We ran r²SCAN+rVV10 on a 3-atom Fe cluster on Si(100)-(2×1), with one H on each dimer atom (lowest form found, including any reaction with the surface) (remark: this method missed its lab check; an atom lies within the surface; it reacts with the surface, and a lower structure may well be missing) and found that its binding energy per atom relative to isolated adatoms (positive = bound) is 0.10 eV, its energy per atom above the bulk-metal reference is 1.58 eV and its cluster binding energy per atom with respect to atoms in vacuum (> 0 if bound) is 3.31 eV.
We ran DFT (PBEsol) on a 6-atom W cluster on bare β-Si3N4(0001) (lowest form found, unreacted with the surface) (remark: the same calculation in r2SCAN+rVV10 missed its lab check; the intact adatom is only metastable; rests on an intact structure that is metastable against reacting with the surface; the surface is metastable, as it has a lower form) and found that its binding energy per atom relative to isolated adatoms (positive = bound) is -0.04 eV.
We ran DFT (PBEsol) on Mg_5 cluster on α-cristobalite SiO2(101) with 4.9 single silanols per nm² (minimum-energy configuration found, non-reacted with the surface) (remark: the same calculation in r2SCAN+rVV10 missed its lab check; may include a change of the surface itself) and found that its binding energy per atom relative to isolated adatoms (positive = bound) is 0.48 eV, its adatom detachment energy (one atom, final state an isolated adatom) is 0.56 eV, its energy per atom above the bulk-metal reference is 1.05 eV, its cluster binding energy per atom with respect to atoms in vacuum (> 0 if bound) is 0.66 eV and its dissociation energy into adsorbed 3-atom and 2-atom clusters is 1.63 eV.
We ran RPBE on Mn_3 on O-terminated TiN(111), O filling every site of the next N layer (minimum-energy configuration found, non-reacted with the surface) (remark: the same calculation in r2SCAN+rVV10 missed its lab check; an idealized termination) and found that its binding energy per atom relative to isolated adatoms (positive = bound) is -0.11 eV, its adatom detachment energy (one atom, final state an isolated adatom) is 0.04 eV and its cluster binding energy per atom with respect to atoms in vacuum (> 0 if bound) is 1.97 eV.
When a 3-atom Ta cluster on monolayer 1T-SnS2 (lowest form found, including any reaction with the surface) is calculated with DFT (PBEsol) (remark: the same calculation in r2SCAN+rVV10 missed its lab check; it reacts with the surface, and a lower structure may well be missing), the binding energy per atom relative to isolated adatoms (positive = bound) is 1.27 eV, the energy per atom above the bulk-metal reference is -0.24 eV and the cluster binding energy per atom with respect to atoms in vacuum (> 0 if bound) is 9.18 eV.
When 5-atom Sb cluster on the clean buckled-dimer Ge(100)-p(2×2) surface (minimum-energy configuration found, non-reacted with the surface) is calculated with DFT (PBEsol) (remark: the same calculation in r2SCAN+rVV10 missed its lab check; may include a change of the surface itself; the intact adatom is only metastable), the binding energy per atom relative to isolated adatoms (positive = bound) is 0.44 eV and the adatom detachment energy (one atom, final state an isolated adatom) is -0.10 eV.
We ran RPBE on a 6-atom Sn cluster on bare C54 TiSi2, (001) face (minimum-energy configuration found, non-reacted with the surface) (remark: the same calculation in r2SCAN+rVV10 missed its lab check; the thin slab distorts; the surface is metastable, as it has a lower form) and found that its binding energy per atom relative to isolated adatoms (positive = bound) is -0.08 eV, its cluster binding energy per atom with respect to atoms in vacuum (> 0 if bound) is 3.25 eV and its dissociation energy into adsorbed 4-atom and 2-atom clusters is 0.03 eV.